gaseous GeMe2I, name: iododimethylgermanium by PBE0-D3(BJ)//ωB97X-D3(BJ) (remark: not checked against measurements) → vertical ionization energy 7.67 eV, adiabatic ionization energy 6.76 eV, adiabatic electron affinity 2.11 eV
gaseous Ge(OMe)2, name: dimethoxogermanium by B2GP-PLYP-D3(BJ)//ωB97X-D3(BJ) (remark: not checked against measurements) → vertical ionization energy 9.73 eV, adiabatic ionization energy (the cation is rearranged) 8.91 eV, adiabatic electron affinity 0.17 eV, anion vertical detachment energy 0.73 eV